Computed values

hexagonal YNi3Cu2 [P6/mmm] | r2SCAN | mean net atomic charge of Y from Bader analysis 1.76 e | mean net atomic charge of Ni from Bader analysis -0.38 e | mean net atomic charge of Cu from Bader analysis -0.31 e
monoclinic Rb3SmDy2S6 [C2/m] | r2SCAN+rVV10 | mean net atomic charge of Rb from Bader analysis 0.80 e | mean net atomic charge of Sm from Bader analysis 1.96 e | mean net atomic charge of Dy from Bader analysis 1.97 e | mean net atomic charge of S from Bader analysis -1.38 e
triclinic C26H40P2 [P-1] | r2SCAN+rVV10 | mean net atomic charge of C from Bader analysis -0.14 e | mean net atomic charge of H from Bader analysis 0.01 e | mean net atomic charge of P from Bader analysis 1.50 e
CoSc7Cl12 [R-3] | r2SCAN | mean net atomic charge of Co from Bader analysis -2.65 e | mean net atomic charge of Sc from Bader analysis 1.68 e | mean net atomic charge of Cl from Bader analysis -0.76 e
tetragonal V5WCr4 [P4/mmm] | r2SCAN | mean net atomic charge of V from Bader analysis 0.51 e | mean net atomic charge of W from Bader analysis -0.86 e | mean net atomic charge of Cr from Bader analysis -0.42 e
cubic HfZrFeIr [F-43m] | r2SCAN | mean net atomic charge of Hf from Bader analysis 1.53 e | mean net atomic charge of Zr from Bader analysis 1.56 e | mean net atomic charge of Fe from Bader analysis -0.72 e | mean net atomic charge of Ir from Bader analysis -2.36 e
CaRhSb2 [R3m] | r2SCAN+rVV10 | mean net atomic charge of Ca from Bader analysis 1.37 e | mean net atomic charge of Rh from Bader analysis -0.70 e | mean net atomic charge of Sb from Bader analysis -0.34 e
rhombohedral SrRhZnIn [R3m] | r2SCAN | mean net atomic charge of Sr from Bader analysis 1.37 e | mean net atomic charge of Rh from Bader analysis -1.17 e | mean net atomic charge of Zn from Bader analysis -0.05 e | mean net atomic charge of In from Bader analysis -0.15 e
Mg2Al3TiS8 [R-3m] | r2SCAN | mean net atomic charge of Mg from Bader analysis 1.68 e | mean net atomic charge of Al from Bader analysis 2.37 e | mean net atomic charge of Ti from Bader analysis 1.75 e | mean net atomic charge of S from Bader analysis -1.53 e
tetragonal MgHf2FeIr2Al2 [P-4m2] | r2SCAN | mean net atomic charge of Mg from Bader analysis 1.54 e | mean net atomic charge of Hf from Bader analysis 1.47 e | mean net atomic charge of Fe from Bader analysis -0.41 e | mean net atomic charge of Ir from Bader analysis -3.44 e | mean net atomic charge of Al from Bader analysis 1.40 e
orthorhombic CsPbInSe3 [Cmcm] | r2SCAN+rVV10 | mean net atomic charge of Cs from Bader analysis 0.81 e | mean net atomic charge of Pb from Bader analysis 0.95 e | mean net atomic charge of In from Bader analysis 1.05 e | mean net atomic charge of Se from Bader analysis -0.94 e
orthorhombic Sr7Pt3 [Pnma] | r2SCAN | mean net atomic charge of Sr from Bader analysis 1.09 e | mean net atomic charge of Pt from Bader analysis -2.55 e
tetragonal CoZn4 [I4/mmm] | r2SCAN | mean net atomic charge of Co from Bader analysis -0.13 e | mean net atomic charge of Zn from Bader analysis 0.03 e
tetragonal La2IrPt4Ga3 [P-4m2] | r2SCAN | mean net atomic charge of La from Bader analysis 1.67 e | mean net atomic charge of Ir from Bader analysis -0.58 e | mean net atomic charge of Pt from Bader analysis -1.06 e | mean net atomic charge of Ga from Bader analysis 0.49 e
Sc2IrSi [P21/m] | r2SCAN | mean net atomic charge of Sc from Bader analysis 1.54 e | mean net atomic charge of Ir from Bader analysis -2.16 e | mean net atomic charge of Si from Bader analysis -0.92 e
tetragonal Ti2CoNi9 [P4/mmm] | r2SCAN | mean net atomic charge of Ti from Bader analysis 1.45 e | mean net atomic charge of Co from Bader analysis 0.27 e | mean net atomic charge of Ni from Bader analysis -0.35 e
monoclinic La6As2Te3S [C2/m] | r2SCAN+rVV10 | mean net atomic charge of La from Bader analysis 1.56 e | mean net atomic charge of As from Bader analysis -1.83 e | mean net atomic charge of Te from Bader analysis -1.36 e | mean net atomic charge of S from Bader analysis -1.62 e
monoclinic La4Ir8P7 [P21/m] | r2SCAN | mean net atomic charge of La from Bader analysis 1.61 e | mean net atomic charge of Ir from Bader analysis -0.57 e | mean net atomic charge of P from Bader analysis -0.26 e
CsLiTlSb [R3m] | r2SCAN+rVV10 | mean net atomic charge of Cs from Bader analysis 0.69 e | mean net atomic charge of Li from Bader analysis 0.86 e | mean net atomic charge of Tl from Bader analysis -0.12 e | mean net atomic charge of Sb from Bader analysis -1.43 e
rhombohedral K3SnCl6 [R-3] | r2SCAN+rVV10 | mean net atomic charge of K from Bader analysis 0.86 e | mean net atomic charge of Sn from Bader analysis 1.72 e | mean net atomic charge of Cl from Bader analysis -0.72 e
Mg13Rh [C2/m] | r2SCAN | mean net atomic charge of Mg from Bader analysis 0.65 e | mean net atomic charge of Rh from Bader analysis -7.71 e
rhombohedral Rb3Bi3SnS8 [R-3m] | r2SCAN+rVV10 | mean net atomic charge of Rb from Bader analysis 0.81 e | mean net atomic charge of Bi from Bader analysis 1.38 e | mean net atomic charge of Sn from Bader analysis 1.70 e | mean net atomic charge of S from Bader analysis -1.04 e
orthorhombic TiRh3Ga2 [Cmmm] | r2SCAN | mean net atomic charge of Ti from Bader analysis 1.54 e | mean net atomic charge of Rh from Bader analysis -0.86 e | mean net atomic charge of Ga from Bader analysis 0.53 e
monoclinic ZnAu2F12 [C2/c] | r2SCAN | mean net atomic charge of Zn from Bader analysis 1.59 e | mean net atomic charge of Au from Bader analysis 2.21 e | mean net atomic charge of F from Bader analysis -0.50 e